Y3ZrO [Pm-3m, cubic] | SevenNet-l3i5 (machine-learned potential) | formation enthalpy -1.10 eV per atom
La2Co4AsP3 [Amm2, orthorhombic] | DFT-r2SCAN (remark: doubtful: two programs disagree under PBEsol) | c-axis length 10.79 Å
BaGaAlSe4 [P4/nbm] | DFT-HSE06 | calculated energy gap 2.86 eV
KTlLi4Nb2S8 [Pm, monoclinic] | DFT-HSE06 | atomic volume 29.4 Å³ per atom
ScCu5 [F-43m, cubic] | r2SCAN-L | atomic volume 13.4 Å³ per atom
ZnSnBi2 [I-42d, tetragonal], -1.5% axial strain in the [001] direction | DFT-r2SCAN | atomic volume 34.6 Å³ per atom
LaYCN2O2 [P3m1, trigonal] | HISS+SOC | bulk elastic modulus 121 GPa
HfNbSe4 [P2/m, monoclinic] | rev-vdW-DF2 | D(E) averaged from about 0.4 eV below to about 0.4 eV above EF 0.472 states/eV per atom